bare (0001) face of ruthenium, tricarbonyl(trimethylenemethane)ruthenium adsorbed on a full inhibitor layer of trichloro(propyl)silane (bound by Si(nPr)Cl3 → SiC3H7Cl* + 2 Cl*; 1.3 per nm²), supercell area of 1.57 nm² by r2SCAN+rVV10 (remark: the inhibitors move aside, over an unknown barrier) => shortest C–Ru distance between the molecule and the surface (C in the molecule, Ru in the surface) 2.40 Å, elevation of the precursor's Ru above the highest non-hydrogen atom of the undisturbed layer -1.6 Å, net Bader charge on the adsorbed molecule -0.06 e